Simulation summary

[DFT (LDA)] iron selenide (FeSe) in P63/mmc, #194, spin-paired calculation: DOS within ~0.4 eV of EF = 1.161 states/eV per atom
[DFT (LDA)] InCu3S3 in R-3: DOS within ~0.4 eV of EF = 0.208 states/eV per atom
[DFT-PBEsol] hafnium molybdenum vanadium oxide (HfMo2VO8) in P-4m2, #115: DOS within ~0.4 eV of EF = 0.474 states/eV per atom, spin polarization P close to the Fermi level = 18.37 %, largest local spin magnetic moment μ_spin = 0.419 μB
[DFT-PBE] intermetallic MgAl in P4/mmm, #123: DOS within ~0.4 eV of EF = 0.409 states/eV per atom
[DFT-PBE] W3ZrO8 in P2/m: DOS within ~0.4 eV of EF = 0.404 states/eV per atom, arithmetic mean of the Voigt and Reuss shear moduli = 109.5 GPa, Hill-averaged Young's modulus = 286.8 GPa
[MS2] CuGaSTe in Aem2, #39: DOS within ~0.4 eV of EF = 0.092 states/eV per atom
[DFT-PBEsol] barium lutetium silver oxide (Ba2LuAg3O6) in P4/mmm, #123 (remark: doubtful): DOS within ~0.4 eV of EF = 0.114 states/eV per atom
[PW91] ZrMo3Fe3Si6 in Cmm2, at 20 GPa (remark: not the ground state): DOS within ~0.4 eV of EF = 0.734 states/eV per atom
[r²SCAN+rVV10] lithium zinc gallium antimonide (Li2Zn2GaSb) in Pm, #6, ε_biax = -2.4% in the (001) plane: DOS within ~0.4 eV of EF = 0.142 states/eV per atom
[rVV10] W2Sn2S6TeSe in P3m1, #156: DOS within ~0.4 eV of EF = 0.328 states/eV per atom
[DFT (r2SCAN)] intermetallic Fe3Co4PtPd4 in Pmm2, #25: DOS within ~0.4 eV of EF = 0.603 states/eV per atom, spin polarization P close to the Fermi level = -50.78 %, largest local spin magnetic moment μ_spin = 3.262 μB
[r²SCAN+D3(BJ)] Mo4Se3Te5 in Pm, #6, 4 GPa (remark: doubtful: the average over energy may be far from the value at the Fermi level itself, and can even change the other way): DOS within ~0.4 eV of EF = 0.294 states/eV per atom
[DFT (LDA)] nickel sulfide (Ni5S8) in C2/m, #12: DOS within ~0.4 eV of EF = 0.580 states/eV per atom
[DFT (LDA)] titanium molybdenum chromium nitride (TiMo4Cr3N8) in P3m1, #156, 8 GPa: DOS within ~0.4 eV of EF = 0.544 states/eV per atom
[DFT-PBE] indium gold sulfide (In3Au5S4) in C2/m, #12 (remark: doubtful): DOS within ~0.4 eV of EF = 0.152 states/eV per atom
[GFN1-xTB (tight binding)] tungsten molybdenum rhenium sulfide (WMo2ReS8) in Pmm2, #25 (remark: doubtful: it relaxed to a cell whose proportions differ from the given one's by over 8%): DOS within ~0.4 eV of EF = 0.215 states/eV per atom